{"compound": "Heusler MnCo2Si", "space_group": "No. 225", "system": "(331) face", "method": "DFT-r2SCAN", "specific surface energy [J/m²]": 2.65}
{"compound": "PbBe2SiP4", "space_group": "No. 82", "system": "(105) face", "method": "DFT-r2SCAN", "specific surface energy [J/m²]": 0.88}
{"compound": "CoFe4SiB2", "space_group": "No. 140", "system": "(112) face", "method": "DFT-r2SCAN", "specific surface energy [J/m²]": 2.24}
{"compound": "CsZn4As3", "space_group": "P4/mmm", "system": "(001) surface", "method": "r²SCAN+rVV10", "specific surface energy [J/m²]": 0.39}
{"compound": "CuLi2O2", "space_group": "No. 71", "system": "(010) face", "method": "DFT-r2SCAN", "specific surface energy [J/m²]": 0.72}
{"compound": "Bi3Sn3La2", "space_group": "No. 47", "system": "(110) face", "method": "r²SCAN+rVV10", "specific surface energy [J/m²]": 0.71}
{"compound": "rooseveltite (BiAsO4)", "system": "(011) face", "method": "DFT-r2SCAN", "specific surface energy [J/m²]": 0.43}
{"compound": "IrCa4O6", "space_group": "No. 167", "system": "(11-20) face", "method": "DFT-r2SCAN", "specific surface energy [J/m²]": 0.97}
{"compound": "Sm2BaO4", "space_group": "No. 62", "system": "(100) face", "method": "DFT-r2SCAN", "specific surface energy [J/m²]": 0.92}
{"compound": "CoPd2", "space_group": "Immm", "system": "(001) surface", "method": "DFT-r2SCAN", "specific surface energy [J/m²]": 1.74}
{"compound": "chalcopyrite ZnSiAs2", "space_group": "I-42d", "system": "(101) surface", "method": "DFT-r2SCAN", "specific surface energy [J/m²]": 0.85}
{"compound": "Bi3Ba", "space_group": "No. 221", "system": "(210) face", "method": "r²SCAN+rVV10", "specific surface energy [J/m²]": 0.56}
{"compound": "HgNa2F6", "space_group": "No. 58", "system": "(001) face", "method": "DFT-r2SCAN", "specific surface energy [J/m²]": 0.34}
{"compound": "GaSiO3", "space_group": "C2/c", "system": "(100) surface", "method": "DFT-r2SCAN", "specific surface energy [J/m²]": 0.90}
{"compound": "K2Zn6O7", "space_group": "P42/mnm", "system": "(100) surface", "method": "DFT-r2SCAN", "specific surface energy [J/m²]": 0.77}
{"compound": "BaPt", "space_group": "P63/mmc", "system": "(20-21) surface", "method": "r²SCAN+rVV10", "specific surface energy [J/m²]": 0.88}
{"compound": "Pd8In2Sb", "space_group": "P4/mmm", "system": "(001) surface", "method": "DFT-r2SCAN", "specific surface energy [J/m²]": 1.47}
{"compound": "LuLa2Se3", "space_group": "No. 164", "system": "(10-13) face", "method": "DFT-r2SCAN", "specific surface energy [J/m²]": 0.72}
{"compound": "Sc7P3", "space_group": "No. 186", "system": "(10-10) face", "method": "DFT-r2SCAN", "specific surface energy [J/m²]": 1.38}
{"compound": "Ag6MnCl12", "space_group": "R-3", "system": "(01-12) surface", "method": "r²SCAN+rVV10", "specific surface energy [J/m²]": 0.30}
{"compound": "In3Se4", "space_group": "No. 121", "system": "(103) face", "method": "r²SCAN+rVV10", "specific surface energy [J/m²]": 0.29}
{"compound": "Pb3SnTe4", "space_group": "R-3m", "system": "(01-15) surface", "method": "r²SCAN+rVV10", "specific surface energy [J/m²]": 0.38}
{"compound": "beta-Ca2SiO4", "space_group": "No. 14", "system": "(100) face", "method": "DFT-r2SCAN", "specific surface energy [J/m²]": 0.89}
{"compound": "Cr2Ho2C3", "space_group": "No. 12", "system": "(001) face", "method": "DFT-r2SCAN", "specific surface energy [J/m²]": 1.60}